Within rev-vdW-DF2, an antiparallel SnS2 bilayer at the midpoint of the sliding path from AbC AcB to AbC BaC (anions in capital letters, lowest plane first, gate-doped equally from both sides, carrier distribution at 300 K, atoms not allowed to move) (remark: not checked against measurements) is found to have an electronic free energy relative to AbC AcB stacking with 3×10¹³ holes per cm² of 19.18 meV per unit cell, an electronic free energy relative to AbC AcB stacking with 1×10¹³ holes per cm² of 19.30 meV per unit cell, an electronic free energy relative to AbC AcB stacking with 0.3×10¹³ holes per cm² of 19.26 meV per unit cell, an electronic free energy relative to AbC AcB stacking with no carriers of 19.23 meV per unit cell, an electronic free energy relative to AbC AcB stacking with 0.3×10¹³ electrons per cm² of 18.95 meV per unit cell and an electronic free energy relative to AbC AcB stacking with 1×10¹³ electrons per cm² of 18.35 meV per unit cell.